First-principles data

| Crystal | Symmetry | Case | Functional | Remark | Result | experiment |
|---|---|---|---|---|---|---|
| thortveitite-type In2Ge2O7 | - | Mo substituting for In (MoIn), 1 in 6 | CAM-B3LYP | doubtful | calculated largest energy gap near the Fermi level 4.485 eV | undoped In2Ge2O7 (C2/m): band gap = 4.43 eV |
| CdI2-type SiS2 | P-3m1 | Mg substituting for Si, 11.1% Mg | HSE06 | - | calculated largest energy gap near the Fermi level 2.139 eV; calculated energy gap between occupied and unoccupied states 0.000 eV | - |
| AgCu2PS4 | #31 | C substituting for P (CP), 25% C | HSE06 | doubtful: differences from other cells or methods may come from unequal k-meshes, smearings or other settings | calculated largest energy gap near the Fermi level 2.484 eV | - |
| InGa6P7 | #146 | neutral P vacancy defect (VP) (site 3 of 3), 28-atom cell | TPSSh | - | calculated largest energy gap near the Fermi level 1.365 eV; calculated energy gap between occupied and unoccupied states 0.000 eV | - |
| In2Ga2Al3P7 | R3m | neutral Ga vacancy (site 2 of 2), 42-atom cell | HSE06 | doubtful: the moment doesn't fit the electron count, so bands are partly filled on this k-mesh | calculated largest energy gap near the Fermi level 0.993 eV; calculated energy gap between occupied and unoccupied states 0.000 eV; net spin magnetisation per cell 2 μ_B; max. atomic spin moment ms 0.406 μ_B | - |
| Cd7ZnS2Se6 | #6 | - | HSE06 | - | calculated largest energy gap near the Fermi level 1.639 eV; calculated energy gap between occupied and unoccupied states 1.639 eV | - |
| MgCd2ZnS4 | R3m | neutral Zn-on-Mg antisite, 32-atom cell | DD-RSH-CAM | - | calculated largest energy gap near the Fermi level 3.145 eV; calculated energy gap between occupied and unoccupied states 3.145 eV | - |
| CaBi2SnO6 | #146 | N substituting for O (NO) (4-fold site), 1 in 18 | HSE06 | doubtful: the cells may differ in a second way, such as a distortion that only some of them made, so their differences needn't come from the stated change | calculated largest energy gap near the Fermi level 2.136 eV; calculated energy gap between occupied and unoccupied states 2.136 eV | - |
| Na2MnGeO4 | #7 | neutral Na vacancy defect (VNa) (site 1 of 2), 32-atom cell | HSE06 | - | calculated largest energy gap near the Fermi level 2.383 eV; calculated energy gap between occupied and unoccupied states 0.218 eV; net spin magnetisation per cell 19 μ_B; max. atomic spin moment ms 4.201 μ_B | - |
| PbSi2C3 | #156 | B substituting for C (BC) (site 4 of 6), 5.56% B | r²SCAN | - | calculated largest energy gap near the Fermi level 0.696 eV; calculated energy gap between occupied and unoccupied states 0.000 eV | - |
| InGa2Al3N6 | #157 | - | PBEsol+D3 | - | calculated largest energy gap near the Fermi level 2.190 eV; calculated energy gap between occupied and unoccupied states 2.190 eV | - |
| galena (PbS) | - | As substituting for Pb (AsPb), 1 in 16 | HSE06 | - | calculated largest energy gap near the Fermi level 1.008 eV; calculated energy gap between occupied and unoccupied states 0.000 eV | undoped PbS (Fm-3m): band gap = 0.41 eV (direct) |
| SrCaHf2O6 | Imm2 | neutral O interstitial, 30-atom cell | DD-r²SCANH | - | calculated largest energy gap near the Fermi level 6.948 eV; calculated energy gap between occupied and unoccupied states 6.948 eV | - |
| CsSrBr3 | #148 | neutral Xe interstitial (Xe_i), 30-atom cell | DD-r²SCANH | - | calculated largest energy gap near the Fermi level 7.346 eV; calculated energy gap between occupied and unoccupied states 7.346 eV | - |
| TiVCl6 | #12 | - | HSE03 | - | calculated largest energy gap near the Fermi level 1.200 eV; calculated energy gap between occupied and unoccupied states 1.200 eV; max. atomic spin moment ms 2.310 μ_B | - |
| Ga6AlPAs6 | #160 | - | PBEsol | - | calculated largest energy gap near the Fermi level 0.680 eV; calculated energy gap between occupied and unoccupied states 0.680 eV | - |